{"formula": "ZnCAs₂", "sg": "R-3m", "xc": "DFT (PBEsol)", "mean density of states in a window of roughly ±0.2 eV centred on E_F [states/eV per atom]": 0.436, "⟨v_F⟩ [10⁵ m/s]": 7.177}
{"formula": "PtPd₅", "sg": "P4/mmm", "xc": "DFT (LDA)", "mean density of states in a window of roughly ±0.2 eV centred on E_F [states/eV per atom]": 2.145}
{"formula": "Ir₅Re", "sg": "Cmmm", "xc": "DFT (LDA)", "mean density of states in a window of roughly ±0.2 eV centred on E_F [states/eV per atom]": 0.782}
{"formula": "NiCu2Al", "sg": "P4/mmm", "xc": "PBEsol+SOC", "mean density of states in a window of roughly ±0.2 eV centred on E_F [states/eV per atom]": 0.475, "⟨v_F⟩ [10⁵ m/s]": 5.356}